Simulation summary

Compound, Symmetry, System, Functional, Hole mass (harmonic mean over directions) [m_e]
GeSe, "R-3m, rhombohedral", "nanosheet, 3-layer", TPSS, 0.284